DFT results

Formula, Symmetry, System, Theory, Remark, Surface energy [J/m2]
SrCaAuAl, #38, "(010) slab, 4.4 Å film", MACE-MPA-0 (machine-learned potential), -, 0.49
Mg3Y2Au4, #164, "(11-20) slab, 9.5 Å film", r²SCAN, -, 1.07
Ag3Al4, #166, "(0001) slab, 15.2 Å film", PBEsol, -, 1.06
Ga2SSe2, Cm, "(010) surface, 9.4 Å film", optPBE-vdW, doubtful: it includes the strain energy of another functional's geometry, 0.44
Sc3GeS2, #71, "(001) slab, 11.2 Å film", r²SCAN, -, 1.14
SrAu2Cu, #166, "(10-10) slab, 3.8 Å film", r²SCAN+SOC, doubtful: it includes the strain energy of another functional's geometry, 1.05
Hf3TiAs4, #156, "(11-20) slab, 7.4 Å film", PET-OMat-S (machine-learned potential), -, 1.31
TaCuGe, #62, "(001) slab, 14.7 Å film", PET-OMAD-S (machine-learned potential), -, 1.99
InMnF3, #40, "(100) slab, 8.1 Å film", HSE06, not the ground state; doubtful: it includes the strain energy of another functional's geometry, 0.20
Ag4Zn5, #139, "(100) slab, 16.5 Å film", HSE06, doubtful: it includes the strain energy of another functional's geometry, 1.04
CoS2Cl2, #12, "(001) slab, 20.9 Å film", TM, doubtful: it includes the strain energy of another functional's geometry, 0.47
La5In3, #140, "(101) slab, 5.5 Å film", HISS, doubtful: it includes the strain energy of another functional's geometry, 0.81